Simulation summary

Task: estimate the HSE06 at r2SCAN's lattice result for a H interstitial paired with a N self-interstitial in AlN (charge -2, Cs symmetry, local vibrational mode: the 3rd highest of 4).
Answer: harmonic wavenumber (72-site cell, one k-point) 1180 cm-1

Task: estimate the r2SCAN ΔSCF on r2SCAN+rVV10 geometries result for an I atom (bonded to Hf) of intact adsorbed HfI4 on bare α-Al2O3(0001) (coverage 0.73 per nm²) (remark: not checked against measurements; at best metastable, as a reacted form is lower).
Answer: core-level I 3d5/2 binding-energy shift (relative to I bonded to Hf in gaseous HfI4) -2.45 eV, initial-state part of the I 3d5/2 shift (relative to I bonded to Hf in gaseous HfI4) -1.50 eV and final-state (screening) part of the I 3d5/2 shift (relative to I bonded to Hf in gaseous HfI4) -0.95 eV

Task: estimate the r2SCAN+rVV10 result for perovskite SrTiO3 ((001) film clamped to the lattice of SrIrO3, space group Ima2) (remark: not checked against measurements).
Answer: calculated band gap 2.5 eV

Task: estimate the HSE06 hybrid DFT result for a P atom occupying an O lattice site in α-quartz SiO₂ in P3₂21, no. 154 (μ_tot(q = +4) = 1 μB, μ_tot(q = +3) = 0 μB, q = +4 in a metastable atomic configuration) (remark: it has rearranged away from the named sites; one charge is never the lowest (negative U); an unsure charge correction).
Answer: transition level above valence band (+4/+3) 0.61 eV and transition level below conduction band (+4/+3) 7.21 eV

Task: estimate the HSE06 on r2SCAN geometries result for an In atom (bonded to 4 O; to 5 O without the defect; 3.86 Å from the defect) at interstitial H (charge -1; as H on metal; nearest metals Ga at 1.6 Å, Zn at 1.7 Å, Ga at 3.1 Å, Ga at 3.1 Å and Ga at 3.1 Å) in low-density non-crystalline InGaZnO₄ (mass density 5.53 g/cm³) (remark: such values missed their lab check, which had only other elements; a learned potential made the glass; usually not the lowest form at this charge).
Answer: quadrupole coupling C_Q of ¹¹⁵In 282 MHz

Task: estimate the ωB97M-V//ωB97X-D3(BJ) result for gaseous WO2(OEt) (name: ethoxodioxotungsten) (remark: not checked against measurements).
Answer: adiabatic ionization energy 8.74 eV

Q: What does ωB97M-V//ωB97X-D3(BJ) give for gaseous C4H4N (SMILES C1=C[N]C=C1) (remark: not checked against measurements)?
A: The adiabatic electron affinity is 2.09 eV.

Q: What does HISS give for interstitial H near the a-SiO₂/a-InGaZnO₄ interface in structure model 2 (3.5 Å from interface 2 in a-InGaZnO₄, bonded to 1 O for q = +1 and to 1 Ga + 1 In for q = -1, EF at the VBM of a-InGaZnO₄, relative to H₂ molecules) (remark: one site in one model; its depth differs with its charge; not checked against measurements)?
A: The formation energy (charge +1) is -4.15 eV.

Q: What does r2SCAN+rVV10 give for polar Pca2₁ ZrO₂ containing Ca on 3.12% of cation sites together with compensating O-site vacancies on 1.56% of O sites (film constrained in plane to the (001) net of the polar phase, biaxially strained by +3%, own lowest-energy orientation, alloy modeled by one Zr₃₁CaO₆₃ SQS) (remark: not checked against measurements)?
A: The energy relative to the polar Pca21 film is -24.4 meV per formula unit.

Task: estimate the HSE06 ΔSCF on r2SCAN geometries result for a P atom occupying a Si lattice site in orthorhombic Si₂N₂O in Cmc2₁, no. 36 (charge +1, atom: N with 1 P at 1.64 Å and 2 Si at 1.77 to 1.78 Å, 1.6 Å from the defect) (remark: such values missed their lab check).
Answer: core-level N 1s binding-energy shift (relative to the perfect crystal) 1.71 eV

Q: What does r2SCAN+rVV10//rev-vdW-DF2 give for Al(CH₃)₂ClI adsorbed on the Al/Sc-terminated Al₃Sc(111) surface (remark: the same calculation in rev-vdW-DF2 missed its lab check; some starts fell apart, so it may be short-lived)?
A: The formation energy (against Al(s), CH4(g), HCl(g), HI(g) and H2(g)) is -2.84 eV.

Q: What does rev-vdW-DF2 give for Mo(CH2CHCH2)Cp(CO)2 adsorbed on Mo(110) precovered with 4.6 H per nm² (1.75 nm² cell) (remark: this method missed its lab check on clean surfaces; a bond is so stretched that an adsorbate may be little more than its pieces; an adsorbed state may be short-lived)?
A: The adsorption energy (negative if bound) is -5.10 eV.

Task: estimate the detailed balance with unit sticking on r2SCAN+rVV10//rev-vdW-DF2 result for MoCl₃ adspecies on the Si termination of Mo₃Si(110) (remark: the same calculation in rev-vdW-DF2 missed its lab check on binding energies).
Answer: log10 of the desorption rate constant in s⁻¹ (200 °C) -22.1, log10 of the desorption rate constant in s⁻¹ (300 °C) -15.1 and log10 of the desorption rate constant in s⁻¹ (400 °C) -10.2

Q: What does ωB97M-V/SMD//B3LYP-D4 give for the first intermediate in the aqueous cleavage of the Si-N bond of Si(OSiH3)2(NH2)-NHSiH3 (a cluster model of silicon oxynitride) by HF with H3O⁺ (3 further explicit waters, etchant at 1 mol/L, its parts already together, associative path; at this point: adduct)?
A: The Si-N Wiberg bond order (bond to the leaving group) is 0.74, the intrinsic atomic orbital charge on the central Si is 1.84 e, the intrinsic atomic orbital charge on the leaving N is -1.17 e and the Si-F Wiberg bond order (new bond) is 0.45.

Q: What does r2SCAN meta-GGA give for a Ga atom (bonded to 4 O; 3.85 Å from the defect) at an O vacancy (charge 0; the missing O was bonded to 3 Ga; nearest metals Ga at 1.5 Å, Ga at 1.7 Å, Ga at 2.7 Å, Zn at 3.1 Å and Zn at 3.2 Å) in amorphous Ga-Zn oxide (Ga:Zn = 1:1) (remark: such values missed their lab check; a learned potential made the glass; the sign means little, as η is near 1)?
A: The quadrupole coupling C_Q of ⁷¹Ga is 15.0 MHz and the field-gradient asymmetry η is 0.92.

Q: What does ωB97X-D3(BJ) give for the gas-phase protolysis MoO2Cl2 + (CH3)3CNH2 → MoO2((CH3)3CNH)Cl + HCl?
A: The activation entropy at 298 K and 1 bar (from separated reactants, singlet path) is -177.7 J/(mol K) and the zero-point contribution to the activation enthalpy (from separated reactants, singlet path) is -10.9 kJ/mol.

Q: What does PBEsol + transition-state theory with r2SCAN vibrations give for the Si adatom on the Si/Ti-terminated (001) surface of C49 TiSi₂ (ideal bulk-truncated surface) (remark: the same calculation in r2SCAN missed its lab check on pure metals' adatoms; this ideal face wouldn't be stable in equilibrium)?
A: The log10 of the defect's own diffusion coefficient in cm²/s at 300 °C (along [100]) is -5.9.

Q: What does ωB97M-V//ωB97X-D3(BJ) give for the gas-phase dissociation SiH2(py)⁻ → SiH(py) + H⁻ (py: pyridine) (remark: not checked against measurements)?
A: The dissociation energy at 0 K is 3.07 eV.

Task: estimate the r2SCAN+rVV10//rev-vdW-DF2 result for the reaction Ru(cyclo[CH2CHCHCHCHCH])(CO)3* → Ru(CO)3* + cyclo[CH2CHCHCHCHCH]* on Ru(10-11) (remark: the same calculation in rev-vdW-DF2 missed its lab check; the barrier may be too low, as DFT didn't follow the whole path).
Answer: activation barrier from the adsorbed reactant 0.26 eV

Q: What does r2SCAN meta-GGA give for an O atom (bonded to 3 Ga; 3.22 Å from the defect) at an O vacancy (charge +2; the missing O was bonded to 2 In and 1 Ga; nearest metals In at 2.1 Å, In at 2.7 Å, Ga at 3.0 Å, Ga at 3.1 Å and Ga at 3.2 Å) in amorphous indium-gallium oxide (1:1 In:Ga) (remark: not checked against measurements; a learned potential made the glass; includes a lasting rearrangement of the glass; without the cell's charged background, about 0.2 eV higher per unit of positive charge; with the core hole its sign may differ)?
A: The initial-state O 1s binding-energy shift (relative to its element's mean in the defect-free film) is 0.30 eV and the initial-state O 1s binding-energy shift (relative to the same atom without the defect) is -0.04 eV.

Q: What does DFT (PBEsol) give for Ge-substituted polar orthorhombic ZrO₂ (6.25% of cation sites) with plane-by-plane dopant filling of adjacent cation planes normal to the Pca2_1 c axis (σ = 0, Zr₃₀Ge₂O₆₄ supercell) (remark: not checked against measurements)?
A: The mean optical permittivity is 5.46.

Task: estimate the transition-state theory on rev-vdW-DF2//r2SCAN+rVV10 result for RuO4 adsorbed on bare Pt(111) surface (surface cell area 1.07 nm²) (remark: this method missed its lab check on desorption; a structure isn't fully relaxed; its electronic state is in doubt).
Answer: Arrhenius activation energy of molecular desorption (250 °C) 1.68 eV, log10 of the rate constant of molecular desorption in s⁻¹ (150 °C) -3.7, log10 of the rate constant of molecular desorption in s⁻¹ (250 °C) 0.1, log10 of the rate constant of molecular desorption in s⁻¹ (350 °C) 2.7 and log10 of the rate constant of molecular desorption in s⁻¹ (450 °C) 4.6

Task: estimate the r2SCAN+rVV10 result for the reaction OH* + BuPO3H2 → O2P(OH)Bu* + H2O (BuPO3H2 = butylphosphonic acid) on TiN(111) ending in a complete oxygen layer at the would-be nitrogen sites, with every third O atom bonded to H (surface cell area 0.93 nm²) (remark: not checked against measurements).
Answer: reaction energy (from the separated reactants to the separated products) -0.47 eV

Task: estimate the r2SCAN+rVV10 result for the reaction AsH2C(CH3)3(g) → AsHC(CH3)3* + H* (dissociative adsorption) at two neighbouring atoms of a step's edge (bare Si and bare Si) on stepped Si(001)-(2×1) with nonrebonded SB steps, H-terminated except at the reaction site (4.73 nm² supercell).
Answer: As-Si distance at the transition state (a bond that the reaction forms) 2.37 Å, H-Si distance at the transition state (a bond that the reaction forms) 2.28 Å, As-H distance at the transition state (a bond that the reaction breaks) 1.57 Å and lower bound on the transition state's imaginary frequency 50 cm-1

Task: estimate the CCSD(T)//ωB97X-D3(BJ) result for the reaction RhO(OH)₂(g) + e⁻ → RhO(OH)⁺(g) + OH⁻(g) + e⁻ (remark: not checked against measurements; some of this molecule's thresholds have a large triples correction; spin-contaminated).
Answer: thermochemical threshold energy at 0 K 10.70 eV

Q: What does LAK with a full core hole on r2SCAN geometries give for an O atom (neighbours Ga at 1.89 Å (which has 5 O), Zn at 1.98 Å (4 O), In at 2.11 Å (6 O), Zn at 2.48 Å (6 O)) in amorphous mixed oxide of indium, gallium and zinc in the atomic proportions 1:3:6 (pristine, quenched model 4, 1 eV broadening, energies calibrated against the measured ZnO peak) (remark: not checked against measurements; a learned potential made the glass)?
A: The peak cross-section of the O K-edge absorption (1st of 3 peaks) is 1.18 Mb, the peak cross-section of the O K-edge absorption (2nd of 3 peaks) is 0.94 Mb and the peak cross-section of the O K-edge absorption (3rd of 3 peaks) is 0.52 Mb.

Task: estimate the ωB97M-V/SMD//B3LYP-D4 with no outer waters result for aqueous complex formation ([Pd(H₂O)₄]^2+ + C₂H₈N₂ = [Pd(C₂H₈N₂)(H₂O)₂]^2+ + 2 H₂O) (ligand, in any protonation state: ethylenediamine) (remark: this method missed its lab check; the method's mean absolute error on like measurements is 8.1 log units).
Answer: log10 of the binding constant at 25 °C 31.7 and standard Gibbs energy of reaction at 25 °C -181.0 kJ/mol

Q: What does HSE06 on r2SCAN geometries give for an O atom (bonded to 2 In and 2 Zn at 2.00 to 2.26 Å) in amorphous In-Zn oxide (In:Zn = 1:2) (defect-free, quenched sample 2) (remark: such values missed their lab check; a learned potential made the glass)?
A: The quadrupole coupling C_Q of ¹⁷O is 3.07 MHz.

Task: estimate the r2SCAN meta-GGA result for substitutional Te on the As site at the As-core 90° Shockley partial in cubic GaAs in F4̄3m, no. 216 (Burgers vector 1/6⟨112⟩, line along ⟨110⟩, glide plane (111), core structure: glide set, with the double-period reconstruction, one defect per 16.0 Å of line) (remark: not checked against measurements; includes the potential of a charged line, which depends on the cell).
Answer: transition level above the bulk valence band (+1/-1, at the core) 0.30 eV, transition level above the bulk valence band (-1/-2, at the core) 0.48 eV and transition level above the bulk valence band (-2/-3, at the core) 0.70 eV

Q: What does r2SCAN+rVV10 give for layered hexagonal Al₀.₆₇Sc₀.₃₃N doped with 16.7 cat% Ga, held flat (epitaxially strained to the (0001) plane of the wurtzite phase at 0% biaxial strain, single Al₂₄Sc₁₆Ga₈N₄₈ SQS) (remark: not checked against measurements)?
A: The lattice constant a is 3.270 Å and the lattice constant c is 4.573 Å.

Q: What does r2SCAN meta-GGA give for an O atom (bonded to 1 In and 3 Zn; 3.78 Å from the defect) at an O vacancy holding one H (charge +1; as H on metal; the missing O was bonded to 3 In and 1 Zn; nearest metals Zn at 2.0 Å, In at 2.1 Å, In at 2.2 Å, In at 2.7 Å and Zn at 2.8 Å) in amorphous indium-zinc oxide (1:3 In:Zn) (remark: such values missed their lab check; a learned potential made the glass)?
A: The quadrupole coupling C_Q of ¹⁷O is 2.25 MHz and the field-gradient asymmetry η is 0.39.

Q: What does scalar-relativistic LDA give for an isolated neutral Ge–Kr atom pair (lowest-energy state found, with respect to the isolated atoms) (remark: not checked against measurements)?
A: The interaction energy (2 Å apart) is 2.160 eV, the interaction energy (2.2 Å apart) is 0.674 eV, the interaction energy (2.4 Å apart) is 0.020 eV, the interaction energy (2.6 Å apart) is -0.231 eV and the interaction energy (2.8 Å apart) is -0.292 eV.